DFT results

PBEsol predicts that a two-dimensional structure of CdCaCl<sub>4</sub> has a mean NN distance of 2.652 Å, a separation of the outermost nuclei along the surface normal of 2.880 Å, an a of 3.937 Å, a b of 6.777 Å and a ⟨d<sub>NN</sub>⟩ (Cd site, 6-fold coordination) of 2.644 Å.
PBEsol gives a two-dimensional structure of BiSbTe<sub>3</sub> (+1.5% equibiaxial in-plane strain) a mean NN distance of 3.035 Å, a separation of the outermost nuclei along the surface normal of 7.346 Å, a distance from antimony to the closest atom in its first coordination shell of 2.971 Å and a distance from Sb to its farthest first-shell neighbor of 3.189 Å.
PBEsol predicts that trigonal VTaHfN<sub>3</sub> [P3m1] (in the HfTaNbN<sub>3</sub> lattice) has a mean NN distance of 2.188 Å and a ⟨d<sub>NN</sub>⟩ (V site, 6-fold coordination) of 2.159 Å.
PBEsol predicts that tetragonal Sr<sub>2</sub>AsF [P4/mmm] (-3% biaxial strain in (001), no Poisson relaxation) has a mean NN distance of 2.610 Å, a distance from arsenic to the closest atom in its first coordination shell of 3.168 Å and a distance from As to its farthest first-shell neighbor of 3.168 Å.
PBE predicts that hexagonal Hf<sub>3</sub>Si<sub>3</sub>N<sub>8</sub> [P-6] (in the Ge<sub>3</sub>Si<sub>3</sub>N<sub>8</sub> lattice) has a mean NN distance of 1.784 Å and a ⟨d<sub>NN</sub>⟩ (Hf site, 4-fold coordination) of 2.016 Å.
PBEsol gives tetragonal SnSrO<sub>3</sub> [I4/mcm] (+2.25% [001] uniaxial strain, lateral dimensions fixed) a mean NN distance of 2.179 Å, a distance from oxygen to the closest atom in its first coordination shell of 2.060 Å and a distance from O to its farthest first-shell neighbor of 2.110 Å.
rVV10 gives W3MoS8 [P-6m2] (+2.4% shear strain between [0001] and [11-20]) a mean NN distance of 2.438 Å, a distance from molybdenum to the closest atom in its first coordination shell of 2.434 Å and a distance from Mo to its farthest first-shell neighbor of 2.436 Å.
PBEsol predicts that CsCl-type AuLi [Pm-3m] ([001]–[110] shear strain: +1.5%) has a mean NN distance of 2.654 Å, a distance from lithium to the closest atom in its first coordination shell of 2.654 Å and a distance from Li to its farthest first-shell neighbor of 2.692 Å.